* Cd3S3Te2Zn2 (010) surface in Cm, 4.2 Å slab: PET-OMat-S (machine-learned potential) γ_surf 0.20 J m⁻²
* SrY2F8 in C2, (001) surface, 15.4 Å film: LDA (remark: doubtful: it includes the strain energy of another functional's geometry) γ_surf 0.75 J m⁻²
* IrSrTa (100) surface in P4/nmm, 4.5 Å slab: PET-MAD-S 1.6 (machine-learned potential) γ_surf 1.33 J m⁻²
* As2In3Sb (110) surface in Cmc21, 4.3 Å slab: r2SCAN γ_surf 0.40 J m⁻²
* BiInNi3 (11-20) surface in P-6m2, 6.4 Å slab: r2SCAN γ_surf 0.93 J m⁻²
* ordered Ta0.5Nb0.5W (110) surface in Fm-3m, 6.8 Å slab: r2SCAN+SOC γ_surf 3.08 J m⁻²
* Pd3Ta (0001) surface in P63/mmc, 11.5 Å slab: PBEsol γ_surf 1.96 J m⁻²
* AlV3 (110) surface in P4/mmm, 8.6 Å slab: r2SCAN γ_surf 2.50 J m⁻²
* F8Ni2Pt (001) surface in C2/m, 8.3 Å slab: PBEsol (remark: not the ground state) γ_surf 0.11 J m⁻²
* theta-CuGa2 (001) surface in P4/mmm, 17.3 Å slab: WC (remark: doubtful: it includes the strain energy of another functional's geometry) γ_surf 1.06 J m⁻²
* Mo3Ta2Ti (110) surface in P4/mmm, 9.0 Å slab: r2SCAN γ_surf 2.59 J m⁻²
* PbTe2 (100) surface in I4/mcm, 6.9 Å slab: HSE06 (remark: doubtful: it includes the strain energy of another functional's geometry) γ_surf 0.24 J m⁻²